Simulation summary

## Hg2CdZnS4 [I-42m], (001) surface
r2SCAN+rVV10 results
surface energy γ: 0.37 J/m^2

## YMoF₆(01-12) [#148]
r²SCAN results
surface energy γ: 0.68 J/m^2

## HfZr4O [C2/c], (10-1) surface
r²SCAN results
surface energy γ: 2.09 J/m^2

## ScNi2Al [Fm-3m], (110) surface, no spin
r2SCAN+rVV10 results
surface energy γ: 1.85 J/m^2